Calculations on SrS4 in P2/m with TM yield a volume of 24 Å³/atom.
Calculations on Ga2Al3PN4 in R3m with OFR2 (remark: doubtful: it includes the strain energy of another functional's geometry) yield an energy of formation of -0.8 eV/atom.
Calculations on PbGe3 in R-3m, No. 166 with MACE-MPA-0 (machine-learned potential) yield a volume of 28 Å³/atom.
With HSE06, we obtain for W8Pd in I4/mmm, No. 139 a calculated band gap of 0.0 eV.
With r2SCAN+SOC, we obtain for Na2RbPS4 in I-42m an energy of formation of -1.1 eV/atom.
With HSEsol, we obtain for RbBaHgBi in F-43m a calculated smallest direct gap of 1.337 eV.
With LAK, we obtain for ScAu4 in I4/m, No. 87 (under uniaxial strain of +2.4% in the [110] direction) a density of states within about 0.2 eV of the Fermi level of 0.278 states/eV per atom.
Calculations on ordered TiPtNiIn0.5Al0.5 in P-4m2, No. 115 (under an applied pressure of 9 GPa) with r2SCAN+SOC yield a calculated band gap of 0.0 eV.
With LDA, we obtain for ordered Hf0.25Ti0.75N in Pmmm, No. 47 a density of states within about 0.2 eV of the Fermi level of 0.386 states/eV per atom.
Calculations on LiIrS2 in P-3m1 with PET-OMAD-S (machine-learned potential) yield a lowest optical phonon at the zone centre (negative if imaginary) of 164.3 cm⁻¹.
With LDA, we obtain for YAuP in P-6m2, No. 187 an energy of formation of -1.1 eV/atom.
Calculations on ordered Zn0.2Hg0.8S0.2Se0.2Te0.6 in Cm, No. 8 (at the lattice parameters of CdHg4SSeTe3) with r2SCAN yield a mean distance to the nearest neighbour of 2.677 Å and a mean distance from the Zn site to its 4 nearest neighbours of 2.573 Å.
With r2SCAN, we obtain for Ca2AgO6I in R3, No. 146 (under uniaxial strain of +3% in the [1-100] direction) (remark: without LO-TO splitting) a top optical phonon of 666 cm-1.
Calculations on ordered YAgSe1.5S0.5 in Cm, No. 8 (under an applied pressure of 6 GPa) with mBEEF yield a calculated smallest direct gap of 2.062 eV.
With HSE06, we obtain for V5Mo3 in Cmmm, No. 65 a density of states within about 0.2 eV of the Fermi level of 0.835 states/eV per atom.
With r2SCAN, we obtain for Nb2MoCo in P4/mmm, No. 123 (under uniaxial strain of +2.4% in the [001] direction) a calculated band gap of 0.0 eV.
With HSE06, we obtain for MoPt in P-6m2, No. 187 (at the lattice parameters of MoRu) (remark: without LO-TO splitting) a top optical phonon of 249 cm-1.
With PBEsol, we obtain for WSiO4 in I4_1md, No. 109 a calculated smallest direct gap of 0.343 eV.
With PBEsol, we obtain for Cs2SnCl3I in I4mm, No. 107 a hole mass (harmonic mean over directions) of 0.208 m_e, a shear modulus (Hill average) of 5.91 GPa, a Young's modulus (Hill average) of 15.65 GPa, an elastic constant C11 of 39.50 GPa and an elastic constant C12 of 6.98 GPa.
Calculations on LaSnC in P4/nmm, No. 129 with MS2 yield an energy of formation of 0.3 eV/atom.
With DD-r2SCANH, we obtain for InGa7Se6S2 in P3m1 (at 0.5 GPa) a calculated band gap of 2.1 eV.
With LDA, we obtain for FeB in P-6m2, No. 187 a density of states within about 0.2 eV of the Fermi level of 0.421 states/eV per atom and a mean Fermi velocity of 3.772 10⁵ m/s.
With PET-MAD-S 1.6 (machine-learned potential), we obtain for Al6P5As in C222 (+0.8% uniaxial strain along [010]) a volume of 21 Å³/atom.
With HSE06+D3(BJ), we obtain for TiZrPtS6 in P3m1 a bulk modulus of 53 GPa.